Computed values

extra Sn atom in H-free amorphous silicon oxycarbide with 9% C, total charge +1, E<sub>F</sub> halfway between the band edges, sample mean over cells with the metal at each cell's lowest-energy site | HSE06 on r²SCAN geometries (remark: not checked against measurements; the glass is a bond-switching model; the glass settled further in some cells) | solution energy relative to a free Sn atom -0.91 eV
titanium diboride (TiB<sub>2</sub>) in No. 191, F bound to the Ti vacancy, F neighboring 1 B, incl. Ti vacancy formation, μ_F from F<sub>2</sub>(g), μ_Ti from pure Ti | PBEsol on rescaled r²SCAN geometries (remark: not checked against measurements) | energy of solution ΔE<sub>sol</sub> (ZPE not included) 6.27 eV | dissolution energy with r2SCAN zero-point correction 6.31 eV